Computed values

Within r2SCAN+rVV10, KSc2O2N (P-3m1) is found to have a magnetic moment of 0.0 μ_B/atom.
Within r2SCAN meta-GGA, (NH₄)₃NaSn₄F₁₂ (P1) is found to have a bulk modulus of 14 GPa.